{"formula": "CH3OH coadsorbed with EtCp on Mo(110) (EtCp preadsorbed at 2.3 nm⁻²)", "case": "simulation cell of 1.75 nm² in the surface plane", "xc": "optB88-vdW//rev-vdW-DF2", "remark": "the same calculation in rev-vdW-DF2 missed its lab check on clean surfaces", "surface binding energy of the adsorbate, E_b (negative if bound) [eV]": -0.56}
{"formula": "hafnium zirconate (HfZrO4)", "sg": "Pc, #7", "case": "N_O-Y_Hf pair, ordered alloy, lowest-energy configuration for each charge state", "xc": "hybrid DFT (HSE06)", "remark": "the supercell may bias an open shell's anisotropy; its two charges lie on unlike sites or axes; not checked against measurements", "defect level E(+3/+2) − E_v, hydrostatic strain with ΔV/V₀ = -1.5% [eV]": 1.334, "defect level E(+3/+2) − E_v, hydrostatic strain with ΔV/V₀ = +1.5% [eV]": 1.448, "(+3/+2) charge transition level above the VBM at -2% biaxial strain in the (001) plane [eV]": 1.376, "(+3/+2) charge transition level above the VBM at +2% biaxial strain in the (001) plane [eV]": 1.433, "thermodynamic transition level ε(+3/+2) relative to the valence band maximum, uniaxial stress along [100] giving -1% strain [eV]": 1.314, "thermodynamic transition level ε(+3/+2) relative to the valence band maximum, uniaxial stress along [100] giving +1% strain [eV]": 1.459}
{"formula": "nonpolar orthorhombic Pbcn polymorph of Hf0.5Zr0.5O2 at an Sn cation fraction of 6.25%", "case": "epitaxially strained to the (001) plane of the polar phase at -2% biaxial strain, in its own lowest-energy orientation, single Hf15Zr15Sn2O64 SQS", "xc": "DFT (r2SCAN)", "remark": "not checked against measurements", "total energy relative to the ferroelectric orthorhombic (Pca2_1) film [meV per formula unit]": -13.3}
{"formula": "gallium mononitride (GaN)", "case": "Ca_Ga-Mn_Ga pair, spin state with total moment 3 μB for defect charge 0 and 4 μB for defect charge -1", "xc": "hybrid DFT (HSE06)", "remark": "such values missed their lab check", "emission linewidth at 0 K for electron capture by the 0 charge state [eV]": 0.52, "photoluminescence linewidth at 0 K for recombination of a valence-band hole with the defect in charge state -1 [eV]": 0.43}
{"formula": "4H-carborundum", "case": "C_Si-Cl_C pair, hk configuration, C(h) and Si(k) sites, total magnetic moment 0 μ_B for q = +1 and 1 μ_B for q = 0", "xc": "hybrid DFT (HSE06)", "remark": "the carrier changes its orbital on the way; depends on the cell's size; such barriers missed their lab check, and real ones can be far lower", "Marcus activation energy for electron capture by the defect in charge state +1 [eV]": 0.00, "Marcus activation energy for hole capture by the defect in charge state 0 [eV]": 1.71}
{"formula": "Cl substituting for Si at the metastable form of the coincidence interface of C54 TiSi2(001) with N-terminated TiN(111)", "case": "in place of Si, 2.9 Å from the interface plane, 1.38 nm² per solute atom, 7:19 surface-cell supercell match, 4.2° in-plane twist, strain of -3.1% and -3.6% applied to TiN, a < b < c", "xc": "DFT (r2SCAN)", "remark": "not checked against measurements; an idealized interface, with no sites tried inside the TiN; the clean interface may be only metastable", "segregation energy relative to a substitutional site in bulk TiSi2 (negative = favorable segregation) [eV]": -1.21}
{"formula": "CdF2(111)", "case": "reaction Cd* + F* + H(Me2amd)(g) → Cd(Me2amd)* + HF(g) (Me2amd = N,N'-dimethylacetamidinate) at a top Cd atom (originally bonded to 7 F), 1.50 nm² cell", "xc": "HSE06-D3(BJ)//r2SCAN+rVV10", "remark": "not checked against measurements; a state may be metastable", "reaction energy for uptake of the ligand [eV]": 0.09}
{"formula": "polar Pca2_1 Hf0.5Zr0.5O2(001) slab between the Ti faces of two TiN(111) electrodes shorted together", "case": "8 cation planes thick, ordered alloy, rock-salt TiN strained to fit the film, abrupt single-domain model, polarization counted from cubic fluorite, with Zr in place of all the outermost cations at its top interface, polarized toward the top interface", "xc": "spin-polarized r2SCAN+rVV10 on geometries relaxed without spin", "remark": "the same calculation in HSE06 missed its lab check; electrons in the film probably pin an interface's barrier", "E_C − E_F at the interface that the polarisation points away from [eV]": 0.78, "conduction-band offset from the electrode Fermi level (P toward the interface) [eV]": 0.35, "p-type SBH (polarization away from the interface) [eV]": 3.81, "Schottky barrier for holes Φ_Bp (P toward the contact) [eV]": 4.25}
{"formula": "formation of [Ti(C2O4)3]²⁻ and 2 H2O from [Ti(C2O4)2(OH)2]²⁻ and C2H2O4 in aqueous solution", "case": "ligand, in any protonation state: oxalate", "xc": "ωB97M-V/SMD//B3LYP-D4 with 12 explicit outer waters", "remark": "not checked against measurements, and ωB97M-V/SMD's mean absolute error on binding constants is 2.5 log units", "log10(K_eq) at T = 25 °C": 0.2, "standard reaction free energy ΔG° at 25 °C [kJ mol⁻¹]": -1.1}
{"formula": "amorphous multicomponent oxide with In, Ga and Zn cations in a mole ratio of 2:3:1", "case": "Ga atom (bonded to 4 O; 3.64 Å from the defect) at an O vacancy (charge +2; the missing O was bonded to 3 In; nearest metals In at 2.2 Å, In at 2.4 Å, In at 2.7 Å, Ga at 2.8 Å and Zn at 3.3 Å)", "xc": "LAK on r2SCAN geometries", "remark": "such values missed their lab check; a learned potential made the glass", "⁷¹Ga C_Q [MHz]": -13.4}
{"formula": "β-Si3N4(0001) covered with NH2 (6.0 nm⁻²) and NH (6.0 nm⁻²)", "case": "band of the antisymmetric N-H stretch of weakly hydrogen-bonded NH2 bonded to Si (3 modes per cell) at the reacting site before the step N-H* + Mo(NtBu)2(NMe2)2 → N-Mo(NtBu)2(NMe2)* + HNMe2, lateral cell size 1.5 nm²", "xc": "DFT (PBEsol)", "remark": "not checked against measurements", "IR intensity per cell with the field normal to the surface [km/mol]": 23}
{"formula": "electron-attachment-induced cleavage of vapor-phase NbF5(PH3) into neutral NbF4(PH3) and the atomic fluorine anion", "xc": "CCSD(T)//ωB97X-D3(BJ)", "remark": "not checked against measurements", "thermochemical threshold E_th(0 K) [eV]": 2.03}
{"formula": "the reactant complex of the gas-phase protolysis AlH(CH3)F + HF → AlHF2 + CH4", "case": "singlet", "xc": "PW6B95-D3(BJ)//ωB97X-D3(BJ)", "remark": "not checked against measurements", "relative enthalpy at 298 K (vs. separated reactants) [kJ mol⁻¹]": -48.0}
{"formula": "amorphous oxide of In and Ga in the atomic ratio 2:1", "case": "O atom (bonded to 2 In and 1 Ga; 3.45 Å from the defect) at interstitial H (charge +1; as a hydroxyl; nearest metals In at 2.3 Å, Ga at 2.4 Å, Ga at 2.7 Å, In at 3.0 Å and In at 3.2 Å)", "xc": "LAK on r2SCAN geometries", "remark": "such values missed their lab check; a learned potential made the glass", "¹⁷O quadrupole coupling C_Q (eQV_zz/h) [MHz]": 5.54}
{"formula": "Al7BN8", "sg": "Cm, #8", "case": "Fe_Al, ordered-alloy cell, site 4b, N coordination number 4, mean interatomic distance to these N atoms 1.90 Å", "xc": "DD-RSH-CAM", "remark": "less sure for a partly filled d or f shell; a charge may not be stable; the carriers may be the host's own; this method missed its lab check", "(−2/−1) double acceptor level above the valence band [eV]": 5.63, "(−2/−1) double acceptor level below the conduction band [eV]": 0.27}
{"formula": "hydroxylated monoclinic HfO2(-111), with 2.3 terminal OH and 2.3 bridging OH per nm²", "case": "band of the Hf-F stretch of F bonded to Hf and Mo (3 modes per cell) at the reacting site after the step O-H* + MoF6 → O-MoF5* + HF, 1.3 nm² cell", "xc": "r2SCAN+rVV10", "remark": "such values missed their lab check in r2SCAN+rVV10; other bonds also changed, which the equation doesn't show; the product may have lower forms; less sure, as it couples to atoms that were held", "harmonic wave number of the lowest-energy mode in the band [cm^-1]": 467, "highest harmonic frequency in the band [cm^-1]": 508, "vibrational wavenumber (harmonic, probing field normal to the surface) [cm^-1]": 488, "harmonic vibrational frequency (E ∥ surface) [cm^-1]": 475}
{"formula": "hydrogen interstitial close to the amorphous Al2O3/amorphous SiO2 interface", "case": "d = 2.6 Å from interface 1 into a-Al2O3, bonding: 1 O (q = +1), 2 Al (q = -1)", "xc": "hybrid DFT (HSE06)", "remark": "one site in one model; a metastable level; includes a wider rearrangement of the stack; the H stays a proton, with its electrons on the stack's own atoms; its depth differs with its charge; this method missed its lab check; includes rebonding", "Franck–Condon (vertical) transition level from charge 0 to -1, above E_v of a-Al2O3 [eV]": 5.87, "lattice relaxation energy following the vertical 0 → -1 transition [eV]": 3.48, "1D configuration coordinate offset ΔQ, charge states 0/-1 [amu^½ Å]": 19.5}
{"formula": "a single Y adatom on bare β-Mo2N(001)", "xc": "rev-vdW-DF2", "shortest distance to an Mo atom at the transition state of the lowest-barrier hop [Å]": 2.70, "z_TS − z_top(clean) for the lowest-barrier hop [Å]": 1.89, "Bader charge at the saddle point of the lowest-barrier hop [e]": 1.01, "absolute Hirshfeld spin moment of the adatom at the saddle point of the easiest hop [Bohr magnetons]": 0.00}
{"formula": "Si3N4-on-silicon system with (001) substrate orientation", "case": "Si atom (bonded to 4 N at 1.69 to 1.79 Å; 2.8 Å from the defect's centre; 3.1 Å into the amorphous Si3N4 from the interface) at interstitial H (charge +1; 4.2 Å into the amorphous Si3N4 from the interface) in a stack", "xc": "r2SCAN ΔSCF on HSE06 geometries", "remark": "atoms' shifts narrowly missed their lab check; one small model of the interface; the frozen core made Si's shifts 12% too large in test molecules; includes this model's interface dipole", "Si 2p core-level binding-energy shift ΔE_B from the average peak position inside the pristine silicon [eV]": 2.90}
{"formula": "4-cation-layer (10-10) free-standing slab of La2O3 in the hexagonal P-3m1 phase", "case": "2×1 slab supercell, top and bottom each binding 2 HF per 48 Å² cell, (hkl) in the 3.9 × 3.9 × 6.1 Å setting", "xc": "HSE06 on r2SCAN+rVV10 geometries", "remark": "this method missed its lab check; sensitive to the arrangement of H; the k-mesh can miss a band edge", "IP (bulk VBM, average of both sides) [eV]": 6.66}
{"formula": "N_2O≡Si• dangling bond with added Cl, near the Si2N2O/Si(001) interface", "case": "depth in a-Si2N2O = 3.4 Å, relative to interface 2", "xc": "DFT (r2SCAN)", "remark": "one site in one model; shallow levels aren't counted; a lower structure may be missing", "charge state of lowest formation energy over the whole Si band gap [e]": 0.00}
{"formula": "bare Al(111)", "case": "ordered monolayer of the carboxylic acid C3H6O2 (R-COOH → RCOO* + ½ H2, R = ethyl), 4.84 molecules per nm², 1 per cell", "xc": "rev-vdW-DF2", "remark": "not checked against measurements", "work function of the surface without the monolayer [eV]": 4.29}
{"formula": "interstitial H in amorphous In2O3 (in cells of 150 atoms)", "case": "model 1 (150 atoms/cell)", "xc": "r2SCAN + transition-state theory", "remark": "a learned potential made the glass; the activation energy is too high, to judge by measurements on In-Ga-Zn oxides", "log10 D (cm²/s) at 100 °C, q = +1": -17.7, "log10 D (cm²/s) at 200 °C, q = +1": -14.3, "log10 D (cm²/s) at 300 °C, q = +1": -12.1, "log10 D (cm²/s) at 400 °C, q = +1": -10.5}
{"formula": "decomposition of Si2H6* into SiH3SiH2* and H* over Si-terminated C54 TiSi2(111) with C6H6 preadsorbed at 1.7 × 10¹⁴ cm⁻²", "case": "simulation cell of 1.82 nm² in the surface plane", "xc": "RPBE//rev-vdW-DF2", "remark": "the clean surface's value is doubtful; the clean surface's cell may differ in width", "E_TS(covered) − E_TS(clean), both relative to the gas phase [eV]": -0.04}